Simulation summary

hydroxylated α-cristobalite SiO₂(101) (single silanols, 4.9 OH/nm²), band of the O-H stretch of weakly hydrogen-bonded OH bonded to Si (one mode per cell) at the reacting site before the step O-SiMe3* + ZrCp(NMe2)3 → O-Zr(C5H5)(NMe2)2* + SiMe3(NMe2) (earlier: SiMe3(NMe2) binds at O-H and loses NMe2 as HNMe2), cell area 1.6 nm² by GGA-PBEsol (remark: not checked against measurements; rough, from few k-points) → IIR per cell (in-plane, x + y) 510 km/mol